According to LDA, polar orthorhombic (Pca21) HfO2 with Y on 3.12% of the cation sites and Ta on 3.12% of the cation sites (zero external stress, single Hf30YTaO64 SQS cell, concerted ferroelectric switching by O migration across the cation layers via Pbcm) (remark: the same calculation in r2SCAN+rVV10 missed its lab check; real films switch at far lower fields) has an intrinsic coercive field from the path's steepest slope (forward) of 20.0 MV/cm and an intrinsic coercive field from the path's steepest slope (backward) of 21.1 MV/cm. At the transition-state theory on rev-vdW-DF2//r2SCAN+rVV10 level, the reaction N-H* + MoO2Cl2 → N-MoO2Cl* + HCl at a full inhibitor layer of 1,2,4-triazole (bound by triazole + NH2* → C2H2N3* + NH3; 3.4 per nm²) on amorphous Si3N4 with 4.3 NH2 and 4.3 NH per 100 Å² of surface (A = 1.16 nm², P = 10 Pa) (remark: not checked against measurements; its edge-sharing tetrahedra may be unusually reactive; one patch of a glass that a learned potential made; other bonds change too; the slab has a lower form; with estimated vibrations) shows a log10 of the net rate per site in s⁻¹, ignoring competing reactions (250 °C) of -6.2, a log10 of the net rate per site in s⁻¹, ignoring competing reactions (400 °C) of -5.0 and a log10 of the net rate per site in s⁻¹, ignoring competing reactions (550 °C) of -4.1. According to DD-r2SCAN, Cu_La in hexagonal La2O3 (charge-state-specific ground-state geometry) (remark: not checked against measurements) has a transition level above valence band (0/-1) of 1.84 eV, a pressure coefficient of the transition level's height above the valence band (0/-1) of 7 meV/GPa and a pressure coefficient of the transition level's depth below the conduction band (0/-1) of -4 meV/GPa. At the transition-state theory on optB88-vdW//r2SCAN+rVV10 level, tetrakis(dimethylamido)hafnium adsorbed on a full inhibitor layer of benzotriazole (bound by benzotriazole + OH* → C6H4N3* + H2O; 2.1 per nm²) on non-crystalline SiO2 with 4.1 surface OH groups per square nanometer (A = 1.45 nm², P = 10 Pa) (remark: not checked against measurements; one patch of a glass that a learned potential made; the slab has a lower form; with estimated vibrations) shows a log10 of the equilibrium fractional coverage by the intact molecule, ignoring reactions (250 °C) of -4.2. According to rev-vdW-DF2//r2SCAN+rVV10, the reaction MoF6 → MoF5* + F* on clean Pt(111) surface (1.07 nm² of surface per supercell) (remark: r2SCAN+rVV10 missed its lab check on barriers; a higher saddle may lie on the way; a structure isn't fully relaxed; its electronic state is in doubt) has an activation barrier (from the adsorbed state) of 1.06 eV. According to r²SCAN, an In atom (neighbours O at 2.14, 2.15, 2.16, 2.22 and 2.23 Å; nearest metal Ga at 3.00 Å; 4.3 Å from the defect) at an O vacancy (charge +1; the missing O was bonded to 1 In and 2 Ga; nearest metals In at 1.2 Å, Ga at 2.6 Å, Ga at 3.1 Å, Ga at 3.3 Å and Zn at 3.4 Å) in amorphous oxide with a metal composition of In:Ga:Zn = 1:4:1 (remark: a learned potential made the glass; this form is never the stable one in HSE06) has a net s spin on the atom (in its PAW sphere) of 0.002 electrons, a net p spin on the atom (in its PAW sphere) of 0.000 electrons and a net d spin on the atom (in its PAW sphere) of 0.001 electrons. At the ωB97M-V//ωB97X-D3(BJ) level, gaseous Ru(C2Me2)(CO)3 (name: (2-butyne)tricarbonylruthenium) shows a C 2p share of the orbital emptied by vertical ionization of 38 %, a Ru 4d share of the orbital emptied by vertical ionization of 38 %, a O 2p share of the orbital emptied by vertical ionization of 9 %, a C 2s share of the orbital emptied by vertical ionization of 9 % and a root-mean-square radius of the orbital emptied by vertical ionization of 1.9 Å. At the r2SCAN on PBEsol geometries level, a random distribution of Ta on the Si sublattice of TaSi2 (tantalum silicide) (space group P6222) (c = 5.8/100 per lattice site, or 9% relative to Si sites only) shows a density of states at the Fermi level of 0.34 states/(eV atom). At the ωB97M(2)//PBE0-D3(BJ) level, the gas-phase reaction Sn(tBu)(NMe2)3 + HF → Sn(tBu)F(NMe2)2 + HNMe2 (remark: not checked against measurements; the reactants first form a complex; the barrier from the reactants' complex may be much higher) shows an activation enthalpy at 298 K (one step, from separated reactants) of -60.3 kJ/mol. According to optB88-vdW//rev-vdW-DF2, scission of surface-bound Al(CH3)3F into surface-bound Al(CH3)2F and CH3 on Mo(321) (remark: this method puts whole depositions too far uphill; a bond is so stretched that an adsorbate may be little more than its pieces) has a reaction energy (each species adsorbed separately) of -1.22 eV. At the r²SCAN level, Mg replacing Ti at the (011) twin boundary of C54-type TiSi2 (solute coverage 3.53 nm⁻², axes a < b < c) shows a shortest Mg-Si distance of 2.73 Å, a shortest Mg-Ti distance of 3.14 Å, a Bader charge of the Mg solute of 1.62 e and an expansion normal to the boundary, relative to the clean one of 0.09 Å. According to optB88-vdW//rev-vdW-DF2, the reaction HCN* → CN* + H* on Si-terminated IrSi(011) (axes b < a < c) (remark: the same calculation in rev-vdW-DF2 missed its lab check) has an activation barrier from the adsorbed reactant of 1.05 eV and an energy of the transition state relative to the gas-phase reactant of -0.10 eV. At the RPBE ΔSCF on r2SCAN+rVV10 geometries level, a W atom (in F4W; bonded to 4 F, and to Ir of the surface) of the adsorbed product of the step WF5* → WF4* + F* (earlier: WF6 dissociates at its bond to F) on clean Ir(111) surface (coverage = 0.98/nm2) (remark: its lab check passed, but had no case like this; its calibration, in a metal, may not carry over; the product may have lower forms; less sure for a transition metal in a compound) shows a core-level W 4f7/2 binding energy (from the Fermi level, calibrated to one measured line) of 34.04 eV. According to PBEsol, Sb_Ni in Ni-Al compound NiAl (space group Pm-3m) (remark: not checked against measurements; may not be converged with the cell's size) has a formation energy relative to that of Sb's most stable site (extreme Ni-rich limit, where a native defect costs no energy) of 3.08 eV, a formation energy relative to that of Sb's most stable site (extreme Al-rich limit, where a native defect costs no energy) of 1.09 eV and a formation energy relative to that of Sb's most stable site (chemical potentials midway between their two extremes) of 2.08 eV. At the PBEsol level, a 4-atom Ta cluster on bare TiC(100) (lowest form found, unreacted with the surface) (remark: the same calculation in r2SCAN+rVV10 missed its lab check) shows a binding energy per atom against isolated adatoms (positive if bound) of 1.07 eV, an energy per atom relative to the bulk metal of 1.51 eV, a binding energy per atom against free atoms (positive if bound) of 7.42 eV and an energy to split into adsorbed clusters of 2 and 2 atoms of 2.88 eV. According to ωB97X-D3(BJ), gaseous CFClBr2 (name: dibromochlorofluoromethane) has a Hirshfeld charge on the C atom of 0.07 e, a Hirshfeld charge on the F atom of -0.07 e, a Hirshfeld charge on the Cl atom of -0.01 e and a Hirshfeld charge on each Br atom of 0.00 e. At the r2SCAN+rVV10 level, SiHCl3 adsorbed on hydrogen-passivated Si0.5Ge0.5(100)-(2×1) surface with a single H on every dimer atom (1.22 nm² of surface per supercell) (remark: not checked against measurements; one random arrangement of the alloy) shows a molecular adsorption energy (negative if bound) of -0.31 eV. According to r2SCAN-D4/SMD//B3LYP-D4, Si–N bond cleavage by aqueous H2PO4⁻ in the silicon nitride cluster model Si(NHSiH3)2(OH)-NHSiH3 (3 additional explicit H₂O, etchant at 1 mol L⁻¹, associative reaction path) (remark: this method missed its lab check) has a Gibbs energy of the reactant complex relative to the separated reactants (25 °C) of 7.6 kJ/mol, a Gibbs energy of the first transition state relative to the separated reactants (Si-O forms and H transfer, 25 °C) of 45.9 kJ/mol, a Gibbs energy of the first intermediate relative to the separated reactants (adduct, 25 °C) of 29.5 kJ/mol, a Gibbs energy of the second intermediate relative to the separated reactants (adduct, 25 °C) of 15.9 kJ/mol, a Gibbs energy of the second transition state relative to the separated reactants (Si-N breaks, 25 °C) of 23.4 kJ/mol and a Gibbs energy of the product complex relative to the separated reactants (25 °C) of -38.2 kJ/mol. According to TASK, an O vacancy near the a-HfO2/monolayer-MoS2 interface (d = 3.1 Å from interface 1 into a-HfO2, local coordination 3 × Hf) (remark: one site in one model; shallow levels aren't counted; a lower structure may be missing) has a stable charge across the gap of monolayer MoS2 of 2 e. According to HSE06 + a hydrogenic model with r2SCAN's band mass, Sn_Ga in wurtzite GaN (remark: the host's gap may be too narrow; this method missed its lab check) has a transition level above valence band (+1/0) of 3.19 eV and a transition level below conduction band (+1/0) of 0.03 eV. At the ωB97M-V/SMD//B3LYP-D4 level, the aqueous cleavage of the Si-Si bond of SiH3-SiH3 (a cluster model of silicon) by OH⁻ with N(CH3)4⁺ (associative route in 1 M pre-associated etchant with 3 extra explicit solvent waters) (remark: this method missed its lab check) shows a Gibbs energy of the product complex relative to the separated reactants (25 °C) of -81.6 kJ/mol. At the r²SCAN level, the B_Al–O_N center in wurtzite AlN (charge-state-specific ground-state geometry) (remark: not checked against measurements) shows a relaxation volume (charge -1, Fermi level at the valence band top) of -2.9 Å³, a relaxation volume (charge -1, Fermi level at the conduction band bottom) of -9.7 Å³, a slope of the formation energy with tensile biaxial strain in the (001) plane (charge -1, Fermi level at the valence band top) of -32 meV/%, a slope of the formation energy with tensile strain under uniaxial stress along [100] (charge -1, Fermi level at the valence band top, minimum over orientations) of -56 meV/% and a slope of the formation energy with tensile strain under uniaxial stress along [100] (charge -1, Fermi level at the valence band top, maximum over orientations) of 77 meV/%. At the optB86b-vdW on r2SCAN geometries level, Hf_Al in Al-Sc compound Al3Sc (space group Pm-3m) (remark: not checked against measurements) shows a solution energy (against bulk Hf and bulk Al) of 1.17 eV. According to optB88-vdW//rev-vdW-DF2, CH3NHCCH* on Al/Co-terminated CoAl(110) (remark: the same calculation in rev-vdW-DF2 missed its lab check) has an adsorption energy (negative if bound) of -3.18 eV and a formation energy (against CH4(g), NH3(g) and H2(g)) of 2.72 eV.